Compound & Space group & Functional & Effective density of states for holes at room temperature [per cm³] & VB1–VB2 splitting in the spin channel of the VBM [eV] & Magnitude of the VBM offset between spin channels [eV] \\
\hline
Li$_{2}$TlMnCl$_{8}$ & P$\bar{1}$ & r²SCAN+U & 9.5e+19 & 0.10 & 0.18 \\